First-principles data

formula  symmetry  functional  result
SnPO3F  P1, No. 1  r²SCAN  maximum thickness-mode coupling k_t² for longitudinal bulk acoustic waves 29.6 %; piezoelectric coefficient e33 along the direction of its maximum 0.73 C/m2; maximum effective transverse piezoelectric coefficient e31,f 0.30 C/m2; piezoelectric d coefficient for hydrostatic loading 33.0 pC/N
La2NSeF  P3m1, No. 156  r²SCAN  maximum thickness-mode coupling k_t² for longitudinal bulk acoustic waves 0.9 %; piezoelectric charge coefficient d33 along the direction of its maximum 5.9 pC/N; piezoelectric coefficient e33 along the direction of its maximum 0.46 C/m2; maximum effective transverse piezoelectric coefficient e31,f 0.65 C/m2; piezoelectric voltage coefficient g33 along the direction of its maximum 35.1 mV m/N; largest ratio of the squared effective piezoelectric coefficient e31,f to the absolute permittivity 2.6 GPa
PbZrO3  R3c  r²SCAN  maximum thickness-mode coupling k_t² for longitudinal bulk acoustic waves 38.3 %; piezoelectric charge coefficient d33 along the direction of its maximum 57.4 pC/N; piezoelectric coefficient e33 along the direction of its maximum 6.15 C/m2; maximum effective transverse piezoelectric coefficient e31,f 3.11 C/m2; piezoelectric voltage coefficient g33 along the direction of its maximum 69.0 mV m/N; largest ratio of the squared effective piezoelectric coefficient e31,f to the absolute permittivity 19.5 GPa
Cs3NbO8  I-42m, No. 121  r²SCAN  maximum thickness-mode coupling k_t² for longitudinal bulk acoustic waves 0.6 %; piezoelectric charge coefficient d33 along the direction of its maximum 7.4 pC/N; piezoelectric coefficient e33 along the direction of its maximum 0.13 C/m2; maximum effective transverse piezoelectric coefficient e31,f 0.29 C/m2; piezoelectric voltage coefficient g33 along the direction of its maximum 100.2 mV m/N; largest ratio of the squared effective piezoelectric coefficient e31,f to the absolute permittivity 1.0 GPa
VLi3S4  I-42m, No. 121  r²SCAN  maximum thickness-mode coupling k_t² for longitudinal bulk acoustic waves 1.8 %; piezoelectric charge coefficient d33 along the direction of its maximum 10.3 pC/N; piezoelectric coefficient e33 along the direction of its maximum 0.26 C/m2; maximum effective transverse piezoelectric coefficient e31,f 0.33 C/m2; piezoelectric voltage coefficient g33 along the direction of its maximum 126.4 mV m/N; largest ratio of the squared effective piezoelectric coefficient e31,f to the absolute permittivity 1.4 GPa
Al2LiSe3I  Cm, No. 8  r²SCAN+rVV10  maximum thickness-mode coupling k_t² for longitudinal bulk acoustic waves 0.6 %; piezoelectric charge coefficient d33 along the direction of its maximum 5.4 pC/N; piezoelectric coefficient e33 along the direction of its maximum 0.14 C/m2; piezoelectric voltage coefficient g33 along the direction of its maximum 89.8 mV m/N; piezoelectric d coefficient for hydrostatic loading 1.9 pC/N; maximum shear-mode piezoelectric charge coefficient 13.1 pC/N
Ga2PbSiS6  P1, No. 1  r²SCAN+rVV10  maximum thickness-mode coupling k_t² for longitudinal bulk acoustic waves 14.8 %; piezoelectric coefficient e33 along the direction of its maximum 0.97 C/m2
KAsP2S6  P21, No. 4  r²SCAN+rVV10  maximum thickness-mode coupling k_t² for longitudinal bulk acoustic waves 6.3 %; piezoelectric charge coefficient d33 along the direction of its maximum 14.5 pC/N; piezoelectric coefficient e33 along the direction of its maximum 0.61 C/m2; maximum effective transverse piezoelectric coefficient e31,f 0.34 C/m2; piezoelectric voltage coefficient g33 along the direction of its maximum 116.4 mV m/N; largest ratio of the squared effective piezoelectric coefficient e31,f to the absolute permittivity 1.4 GPa